{"formula": "Ta6MnAl6", "sg": "R-3m", "xc": "r²SCAN", "formation energy from the elements [eV per atom]": -0.33}
{"formula": "Ca2P2Se6", "sg": "P21/c", "xc": "HSE06 with spin-orbit coupling where it matters, at 300 K", "density of states effective mass of holes calculated with the HSE06 hybrid functional [m₀]": 3.30}
{"formula": "Pd7Au4Hg", "sg": "P-1", "xc": "r²SCAN", "calculated density [g/cm3]": 14.84, "formation energy ΔE_cp relative to the most competing phases [meV atom⁻¹]": 5, "E_coh per atom [eV per atom]": 3.70, "Fermi-level density of states [per eV per atom]": 0.54}
{"formula": "ZrTi2", "sg": "P6/mmm", "case": "(20-21) surface", "xc": "LDA", "electron work function [eV]": 3.52}